DFT results

r²SCAN run on Nd2Ti2O5S2 (I4/mmm), small electron polaron (remark: no self-trapped carrier was found) finished: polaron self-trapping energy = 0.00 eV
r²SCAN+rVV10 run on ScInS3 (Cmc21), self-trapped electron (remark: no self-trapped carrier was found) finished: polaron self-trapping energy = 0.00 eV
r²SCAN run on Li2O (Pnma), self-trapped hole finished: polaron self-trapping energy = 0.61 eV, level energy relative to the VBM (E − E_VBM) = 1.99 eV, energy cost of the lattice distortion = 1.38 eV
r²SCAN+rVV10 run on 1T-zirconium diselenide, small electron polaron (remark: no self-trapped carrier was found) finished: polaron self-trapping energy = 0.00 eV
r²SCAN run on CsOH·2H2O (Pca2_1), self-trapped hole (STH) finished: polaron self-trapping energy = 1.66 eV, level energy relative to the VBM (E − E_VBM) = 3.98 eV, energy cost of the lattice distortion = 2.32 eV
r²SCAN+rVV10 run on C9H8O4S (P-1), small electron polaron finished: polaron self-trapping energy = 0.32 eV, energy level below the conduction band minimum = 0.92 eV, energy cost of the lattice distortion = 0.60 eV, hopping energy barrier E_hop = 0.32 eV
r²SCAN+rVV10 run on Rb2Hg2SnTe4 (C2/m), small electron polaron (remark: no self-trapped carrier was found) finished: polaron self-trapping energy = 0.00 eV
r²SCAN+rVV10 run on C6H3Cl2OTl (P2_1/c), self-trapped hole (STH) finished: polaron self-trapping energy = 0.31 eV, level energy relative to the VBM (E − E_VBM) = 0.75 eV, energy cost of the lattice distortion = 0.44 eV, hopping energy barrier E_hop = 0.04 eV
r²SCAN+rVV10 run on C6H7NO2S (Pc), self-trapped hole finished: polaron self-trapping energy = 0.33 eV
r²SCAN+rVV10 run on Sr2ZnP2 (Ibam), small electron polaron (remark: no self-trapped carrier was found) finished: polaron self-trapping energy = 0.00 eV
r²SCAN run on Er3CuSnS7 (P6_3), self-trapped hole (STH) finished: polaron self-trapping energy = 0.17 eV, level energy relative to the VBM (E − E_VBM) = 0.55 eV, energy cost of the lattice distortion = 0.38 eV, hopping energy barrier E_hop = 0.07 eV
r²SCAN run on wurtz-stannite Ag2CdSiS4, self-trapped hole (STH) (remark: no self-trapped carrier was found) finished: polaron self-trapping energy = 0.00 eV
r²SCAN run on YBiO3 (R3c), self-trapped electron finished: polaron self-trapping energy = 0.79 eV, energy level below the conduction band minimum = 2.72 eV, energy cost of the lattice distortion = 1.93 eV, hopping energy barrier E_hop = 0.79 eV
r²SCAN run on ordered Mg0.8Hg0.2S (R3m), self-trapped hole (STH) (remark: no self-trapped carrier was found) finished: polaron self-trapping energy = 0.00 eV
r²SCAN run on Nb2O5 (P1), self-trapped hole finished: polaron self-trapping energy = 0.73 eV, level energy relative to the VBM (E − E_VBM) = 1.89 eV, energy cost of the lattice distortion = 1.16 eV, hopping energy barrier E_hop = 0.21 eV
r²SCAN+rVV10 run on BaGa2As2 (P21/c), self-trapped hole (remark: no self-trapped carrier was found) finished: polaron self-trapping energy = 0.00 eV
r²SCAN run on MgSn2O5 (Cmcm), small electron polaron (remark: no self-trapped carrier was found) finished: polaron self-trapping energy = 0.00 eV
r²SCAN run on zinc silicate-III (Pnma), self-trapped hole (STH) finished: polaron self-trapping energy = 0.57 eV, level energy relative to the VBM (E − E_VBM) = 1.87 eV, energy cost of the lattice distortion = 1.30 eV
r²SCAN run on BaCa2(CO3)2F2 (Cmcm), self-trapped electron finished: polaron self-trapping energy = 1.40 eV, energy level below the conduction band minimum = 3.89 eV, energy cost of the lattice distortion = 2.49 eV
r²SCAN run on Lu2ZrO5 (Cmcm), small electron polaron finished: polaron self-trapping energy = 0.21 eV, energy level below the conduction band minimum = 1.22 eV, energy cost of the lattice distortion = 1.01 eV, hopping energy barrier E_hop = 0.21 eV
r²SCAN+rVV10 run on GaPoBr (P21/c), self-trapped hole finished: polaron self-trapping energy = 0.03 eV, level energy relative to the VBM (E − E_VBM) = 1.31 eV, energy cost of the lattice distortion = 1.28 eV
r²SCAN run on Cu3In2GaSe6 (C2), self-trapped hole (STH) (remark: no self-trapped carrier was found) finished: polaron self-trapping energy = 0.00 eV
r²SCAN run on strontium selenate (P2_1/c), small electron polaron finished: polaron self-trapping energy = 1.30 eV, energy level below the conduction band minimum = 3.69 eV, energy cost of the lattice distortion = 2.39 eV
r²SCAN run on Cs2LiAl3F12 (R-3m), self-trapped hole (STH) finished: polaron self-trapping energy = 1.86 eV, level energy relative to the VBM (E − E_VBM) = 4.44 eV, energy cost of the lattice distortion = 2.58 eV, hopping energy barrier E_hop = 0.78 eV